KZr2S3 (P-3m1, No. 164) | DFT (r2SCAN) | mass per unit volume: 4.17 g cm⁻³ | energy relative to competing phases: 36 meV per atom | atomization energy per atom: 5.27 eV per atom | density of states at the Fermi energy: 0.24 per eV per atom
dehydroxylated pyrophyllite (Al2Si4O11) (P-1, No. 2) | r2SCAN+D4 | mass per unit volume: 2.61 g cm⁻³ | energy relative to competing phases: 52 meV per atom
2H-MoS2 (P63/mmc) | r2SCAN+rVV10 | mass per unit volume: 4.90 g cm⁻³ | energy relative to competing phases: -258 meV per atom | atomization energy per atom: 5.04 eV per atom; vs measured: density 5.06 g/cm³ (hexagonal, molybdenite, 288 K), cohesive energy 5.13 eV per atom (heats of formation)
CdGaON (P-3m1) | DFT (r2SCAN) | mass per unit volume: 7.03 g cm⁻³ | atomization energy per atom: 3.64 eV per atom
NiPdTe (P4/nmm) | r2SCAN+rVV10 | mass per unit volume: 9.73 g cm⁻³ | energy relative to competing phases: 83 meV per atom | atomization energy per atom: 4.13 eV per atom | density of states at the Fermi energy: 0.71 per eV per atom
LiHg2AlO4 (P2/c, No. 13) | DFT (r2SCAN) | mass per unit volume: 7.32 g cm⁻³ | energy relative to competing phases: 100 meV per atom | atomization energy per atom: 3.76 eV per atom
Co3Ni2Pt (C2, No. 5) | DFT (r2SCAN) | mass per unit volume: 11.70 g cm⁻³ | energy relative to competing phases: 50 meV per atom | atomization energy per atom: 4.90 eV per atom | density of states at the Fermi energy: 0.82 per eV per atom
CaSb2O4 (P21/m, No. 11) | DFT (r2SCAN) | mass per unit volume: 4.81 g cm⁻³ | atomization energy per atom: 4.67 eV per atom